DFT results

Within r²SCAN+SOC, Al<sub>2</sub>MoO<sub>6</sub> (#136) (remark: The undoped crystal's own electrons and holes change the coefficient by 10 μV/K or more up to 10¹⁸ per cm³ at 900 K, and the second set's often at heavier doping and lower temperature too. Those values hang on the gap, and on giving electrons and holes the same relaxation time. r2SCAN usually makes a gap too narrow. HSE06 gives these bands a gap of 2.21 eV) is found to have a undoped Seebeck coefficient (a, 600 K) of 242 μV/K, a undoped Seebeck coefficient (a, 900 K) of 234 μV/K, a undoped Seebeck coefficient (c, 600 K) of -662 μV/K and a undoped Seebeck coefficient (c, 900 K) of -452 μV/K.